DFT results

HSE predicts that the Gd 3d5/2 core level of orthorhombic Gd3GaO6 (Cmc21) has an E_B referred to the valence-band maximum (VBM) of 1179.56 eV.
r2SCAN+U predicts that the Gd 3d5/2 core level of orthorhombic GdTiO3 (Pnma) has an E_B referred to the valence-band maximum (VBM) of 1187.09 eV.
r²SCAN gives the V 2p core level of orthorhombic MgVO3 (Cmcm) (reference: vanadium, in space group 229) an E_B referred to the valence-band maximum (VBM) of 514.28 eV, a core-level shift of 2.18 eV and a final-state screening contribution to the chemical shift of 0.98 eV.
r²SCAN predicts that the V 2p core level of orthorhombic CaV2O5 (Pmmn) (reference: vanadium, in space group 229) has an E_B referred to the valence-band maximum (VBM) of 514.08 eV, a core-level shift of 1.98 eV and a final-state screening contribution to the chemical shift of 0.50 eV.
r²SCAN gives the Mn 2p core level of MnPO4 (Pnma) (reference: ferromagnetic MnP, in space group 62) an E_B referred to the valence-band maximum (VBM) of 639.50 eV, a core-level shift of 0.80 eV and a final-state screening contribution to the chemical shift of 1.12 eV.
r²SCAN gives the Cr 2p core level of beta-chromium arsenate (reference: chromium, in space group 229) an E_B referred to the valence-band maximum (VBM) of 574.70 eV.
r²SCAN gives the Mn 2p core level of crednerite (CuMnO2) (reference: ferromagnetic MnP, in space group 62) an E_B referred to the valence-band maximum (VBM) of 639.72 eV, a core-level shift of 1.02 eV and a final-state screening contribution to the chemical shift of 1.04 eV.
r²SCAN gives the Cu 2p core level of orthorhombic copper germanate (reference: copper, in space group 225) (remark: Divalent Cu's line probably comes out about 2 eV too low, so even the shift's sign may be wrong) an E_B referred to the valence-band maximum (VBM) of 930.86 eV, a core-level shift of -1.84 eV and a final-state screening contribution to the chemical shift of -1.01 eV.
r²SCAN predicts that the V 2p core level of NbVO4 (I41md) (reference: vanadium, in space group 229) has an E_B referred to the valence-band maximum (VBM) of 512.34 eV and a final-state screening contribution to the chemical shift of -0.29 eV.
r²SCAN gives the Sc 2p core level of triclinic Sc3TiO6 (P-1) (reference: scandium, in space group 194) an E_B referred to the valence-band maximum (VBM) of 400.01 eV, a core-level shift of 1.71 eV, an initial-state core-level shift of 1.24 eV and a final-state screening contribution to the chemical shift of 0.47 eV.
r²SCAN gives the Cu 2p core level of α-copper pyrovanadate (reference: copper, in space group 225) (remark: Divalent Cu's line probably comes out about 2 eV too low, so even the shift's sign may be wrong) an E_B referred to the valence-band maximum (VBM) of 930.72 eV, a core-level shift of -1.98 eV and a final-state screening contribution to the chemical shift of -1.20 eV.